First-principles data

Within r2SCAN meta-GGA, a Sr-on-Ca substitution (SrCa) in Ca1 S2 Y1 (space group P6_3/mmc) (on 1 of 8 sublattice sites) is found to have a substitution energy E_sub of 0.04 eV. Ni2Zn2Ge (space group P-3m1) was studied in HSE06 hybrid DFT (remark: doubtful: it includes the strain energy of another functional's geometry), where its formation energy from the elements equals -0.24 eV atom⁻¹. F1 O3 Se1 Y1 (001) (space group P2_1/c) (3.5 Å thick film) was studied in HSE06 hybrid DFT, where its electron affinity χ equals 2.01 eV. Within r²SCAN+SOC, Ge2 Y3 (101) (space group P4/mbm) (5.5 Å thick film) is found to have an electronic density of states near the Fermi level (within about 0.2 eV) of 0.924 states/eV per atom. The (110) surface of Hf2ZnIn (space group P4/mmm) (6.4 Å film) was studied in r2SCAN meta-GGA, where its surface formation energy equals 1.58 J/m2. As substituting for O in Sr2CoNbO6 (space group Fm-3m) (1 in 24) was studied in HSE06 hybrid DFT, where its calculated HOMO-LUMO gap equals 0.742 eV, its total spin moment m_s of the cell equals 13 Bohr magnetons and its largest on-site spin moment equals 3.196 Bohr magnetons. The (110) surface of Sc4FeZn3 (space group P4/mmm) (6.8 Å film) was studied in r2SCAN meta-GGA, where its magnetic moment per atom equals 0.02 μB/atom. Within r²SCAN+rVV10, As substituting for S (site 5 of 5) in Mg2Cd2ZnS5 (space group Imm2) (1 in 15) is found to have a total spin moment m_s of the cell of 1 Bohr magnetons and a largest on-site spin moment of 0.373 Bohr magnetons.